{"formula": "α-alumina", "sg": "R-3c", "case": "vanadium replacing Al, net spin 1 μB at charge +1 and 2 μB at charge 0", "xc": "HISS", "remark": "such values missed their lab check", "emission bandwidth at 0 K for electron capture by a center of charge +1 [eV]": 0.84, "0 K emission peak width (FWHM) for capture of a VBM hole by the 0 charge state [eV]": 0.75}
{"formula": "wurtzite GaN", "sg": "P63mc", "case": "Mn on Ga's site next to P on N's site, charge +1, spin 3/2, about Cs symmetry, nucleus: Ga with 4 N at 1.92 to 1.99 Å, 2.92 Å from the atom with the most spin", "xc": "DD-PBE0 on HSE06 geometries", "remark": "the isotropic part lacks core polarization", "A_iso(⁶⁹Ga) [MHz]": 19.0, "axial hyperfine coupling constant b of ⁶⁹Ga (with A∥ = a + 2b) [MHz]": 1.14}
{"formula": "tetragonal ordered Mg₀.₅Zn₀.₅Se", "sg": "P-4m2", "case": "point defect Be_Zn, an ordered alloy, with the pure elements as reservoirs", "xc": "rev-vdW-DF2 with HSE06 band edges", "remark": "not checked against measurements", "midgap formation energy [eV]": -0.14, "ground-state defect charge for EF − EV = Eg/2 [e]": 0.00}
{"formula": "cubic titanium carbide", "case": "point defect P_Ti", "xc": "RPBE", "remark": "not checked against measurements", "Ω_rel [Å³]": -2.9, "dE_f/dε for biaxial strain in the (001) plane, tension positive [meV/%]": 64, "strain coefficient of the formation energy for uniaxial stress along [100], tension positive [meV/%]": 26}